First-principles data

Within a mean-field microkinetic model on r2SCAN+rVV10//rev-vdW-DF2 (worse than guessing on published processes), thermal ALD Rh on Rh(111), pulse sequence [RhCl(PF3)2]2 → H2 (doses: 10 Pa for 2 s then 100 Pa for 10 s, with 5 s purges) (remark: this model missed its lab check; the slab's lower magnetic state isn't used; self-limited growth) is found to have a net Rh deposition per ALD cycle at 200 °C of 3.6 atoms/nm², a net Rh deposition per ALD cycle at 300 °C of 4.7 atoms/nm² and a net Rh deposition per ALD cycle at 400 °C of 7.5 atoms/nm².